Simulation summary

compound & space group & method & remark & heat of formation [eV per atom] & expt. \\
\hline
chalcopyrite InLiSe2 & I-42d & WC & doubtful: it includes the strain energy of another functional's geometry & -0.84 & - \\
O3SiZn & Cmcm & RPA@r²SCAN & - & -2.28 & O3SiZn (phase not stated): formation enthalpy = -1262 kJ/mol \\
Ag2Hg2TiS4 & I-42m & PET-OMat-S (machine-learned potential) & - & -0.25 & - \\
AgAu2CuIn2 & P3m1 & TM & doubtful: it includes the strain energy of another functional's geometry & -0.04 & - \\